First-principles data

- freestanding (011)-oriented Hf0.5Zr0.5O2 thin film 8 cation layers thick, cut from the ferroelectric orthorhombic Pca2_1 phase, polar c axis, layer-by-layer Hf/Zr ordering, no adsorbates: LDA on r2SCAN+rVV10 geometries (remark: not checked against measurements) E_rel of the parent crystal (reference: bulk monoclinic P21/c) 43.3 meV per cation
- freestanding polar orthorhombic (Pmn2_1) HfO2 (011) slab with 5 cation layers, indexed on a 3.4 × 5.1 × 3.8 Å cell, with 2 × (O replaced by 2 F) on each face per 43 Å² cell, faces named by its polarization as cut: r2SCAN+rVV10 (remark: not checked against measurements) E_rel of the parent crystal (reference: bulk monoclinic P21/c) 109.9 meV per cation